DFT results

rocksalt ScN, Pd dopant on a Sc site (Pd_Sc), 1 in 16 by PET-OMat-S+D3(BJ) (machine-learned potential) → substitution energy 6.1 eV
AgCu₂PS₄ (No. 31), Co dopant on an Ag site (Co_Ag), 1 in 4 by r2SCAN → substitution energy 0.3 eV
CaNb₂Ru₃ (No. 123), Mo dopant on a Nb site (Mo_Nb), 1 in 8 by r2SCAN+rVV10 → substitution energy 1.5 eV
cubic BaZrO₃ (No. 221), Nb dopant on a Zr site (Nb_Zr), 1 in 8 by PET-OMat-S (machine-learned potential) → substitution energy 2.4 eV
ZnWO₄ (No. 13), Si dopant on a Zn site (Si_Zn), 1 in 4 by LDA (remark: doubtful: it includes the strain energy of another functional's geometry) → substitution energy -0.3 eV
Ba₂MgAg₃Zn₄ (No. 21), Ga dopant on a Zn site (Ga_Zn) (site 1 of 3), 1 in 12 by SOGGA (remark: doubtful: it includes the strain energy of another functional's geometry) → substitution energy -0.4 eV
Zr7As4 (P-1), Pb substituting for As (site 4 of 4), 1 in 16 by MACE-MPA-0 (machine-learned potential) → substitution energy 2.6 eV
Ir₂CuZn₅ (No. 139), Pd dopant on an Ir site (Pd_Ir), 1 in 8 by PET-OMat-S (machine-learned potential) → substitution energy -0.7 eV
Ga3N2As (P63mc), Mn substituting for Ga (next to 4 N), 1 in 24 by PET-OMat-S (machine-learned potential) → substitution energy 0.3 eV
Pd₂TlSe₃ (No. 164), Co dopant on a Pd site (Co_Pd) (6-fold site), 1 in 12 by vdW-DF-C09 (remark: doubtful: it includes the strain energy of another functional's geometry) → substitution energy 0.1 eV
V12AuSi3 (Pmmm), Ta substituting for V (site 4 of 5), 1 in 24 by PBEsol → substitution energy 0.4 eV
Ir₂PtNiAl₄ (No. 99), Ru dopant on an Ir site (Ru_Ir) (8-fold site), 1 in 8 by PBEsol → substitution energy 0.1 eV